Computed values

Compound	Symmetry	System	Method	Remark	Result
rutile GeO2	P42/mnm	Fe on Ge's site, charge 0, spin 1, about D2h symmetry	r2SCAN on HSE06 geometries	-	total iron spin population 1.76 electrons; total germanium spin population 0.00 electrons; total oxygen spin population 0.25 electrons
wurtzite GaN	-	nearest-neighbor Fe_Ga–P_N pair, charge 0, spin 5/2, about C3v symmetry	HSE06 hybrid DFT	-	total iron spin population 4.01 electrons; total gallium spin population 0.15 electrons; total nitrogen spin population 0.65 electrons; total phosphorus spin population 0.18 electrons
monoclinic Ga2O3	-	nearest-neighbor Fe_Ga–In_Ga pair, charge +1, spin 2, on the Ga site with 6 O at a mean 2.00 Å and the Ga site with 6 O at a mean 2.00 Å, about C1 symmetry	DD-PBE0 on HSE06 geometries	the ground state is unsure	total iron spin population 3.67 electrons; total gallium spin population 0.04 electrons; total indium spin population 0.00 electrons; total oxygen spin population 0.29 electrons